Calculated properties

r2SCAN+rVV10 run on isolated Ir atom on Cl–Si(111) with one Cl bonded to every outermost Si atom (remark: it lies within the top layers, so is no ordinary adatom; may depend on the cell and k-mesh) finished: minimum adatom–Si distance in the ground-state adsorption geometry = 2.35 Å, vertical distance above the outermost atom of the clean surface, at the minimum-energy site = -2.50 Å, magnitude of the adatom's Hirshfeld magnetic moment (spin only) at the lowest-energy site = 0.11 μ_B